Nb2GaC MAX phase (P63/mmc), Al substituting for Ga, 25% Al
functional: r²SCAN
DOS within ~0.4 eV of E<sub>F</sub>: 0.385 states/eV per atom

InGaTe<sub>2</sub> (R-3m), lead replacing indium, 1-in-13 replacement
functional: GGA-PBEsol
DOS within ~0.4 eV of E<sub>F</sub>: 0.401 states/eV per atom

Ge3Si3N8 (C2), neutral Si vacancy (site 2 of 2), 28-atom cell, from the pure elements
functional: SevenNet-l3i5 (machine-learned potential)
defect formation energy: 10.18 eV

YInTeSe(11-20) surface (R3m), 4.2-Å-thick slab
functional: GGA-PBEsol
E<sub>vac</sub> − E<sub>CBM</sub>: 3.36 eV

rhombohedral Al<sub>4</sub>C<sub>3</sub> (R-3m), neutral carbon-on-aluminum antisite (4-fold site), in-plane strain: -1.5% biaxial, plane: (0001), cell size: 28 atoms, μ_C at the C-rich limit
functional: BLYP
remark: doubtful: it includes the strain energy of another functional's geometry
defect formation energy: 4.19 eV

WSiC<sub>2</sub> (P6<sub>3</sub>mc)
functional: GGA-PBE
cell parameter a: 3.106 Å
unit-cell parameter c: 11.29 Å
D<sub>calc</sub>: 8.310 g/cc
average distance from each atom to its closest neighbor: 1.943 Å
shortest nearest-neighbor distance: 1.881 Å

Sn<sub>8</sub>Te<sub>3</sub>SSe<sub>4</sub>, ultrathin sheet
functional: PET-OMAD-S (machine-learned potential)
remark: doubtful: the cell and its end members may not have kept one structure
mixing enthalpy ΔH<sub>mix</sub> with respect to Sn<sub>2</sub>SSe and Sn<sub>2</sub>TeSe in the same 2D structure: -0.008 meV/atom

BiVO<sub>4</sub>(100) surface (P4/nbm), 5.6-Å-thick slab
functional: GGA-PBEsol
E<sub>vac</sub> − E<sub>CBM</sub>: 5.11 eV

2H-SnS<sub>2</sub> (P-3m1), ultrathin sheet, 2L
functional: PBE+D3(BJ)
ionisation energy: 6.72 eV
lab value: SnS2 (P-3m1): ionisation energy 6.54 eV

WSe<sub>2</sub>, neutral selenium-on-tungsten antisite in a sheet, supercell size: 36 atoms, chemical potential limit: W-rich
functional: GGA-PBEsol
defect formation energy: 5.75 eV

CsLiS(11-20) surface (P6<sub>3</sub>/mmc), 4.3-Å-thick slab
functional: GGA-PBEsol
ionisation energy: 3.40 eV

Al<sub>5</sub>GaN<sub>6</sub>, (10-10) slab, thickness ≈ 9 Å, indexed as {11-20} in the underlying hexagonal cell, In substituted for the outermost Al
functional: r²SCAN
E<sub>vac</sub> − E<sub>CBM</sub>: 3.71 eV

SnSi<sub>2</sub>N<sub>4</sub> (Pm)
functional: r²SCAN
E<sub>f</sub>: -0.60 eV/atom

orthorhombic CaCl<sub>2</sub> (Pnnm)
functional: GGA-PBEsol
theoretical lowest direct band-gap energy E<sub>dir</sub>: 5.369 eV
lab value: band gap 10.5 eV (single crystal, XPS and quantum yield)

WMoAl<sub>10</sub> (P312), neutral missing aluminum atom (site 3 of 5), periodic cell with 36 atoms
functional: SCAN
DOS within ~0.4 eV of E<sub>F</sub>: 0.262 states/eV per atom

NbW<sub>3</sub>Se<sub>3</sub>STe<sub>4</sub> (Pm)
functional: PET-OMat-S (machine-learned potential)
remark: doubtful: it includes the strain energy of another functional's geometry
E<sub>f</sub>: -0.38 eV/atom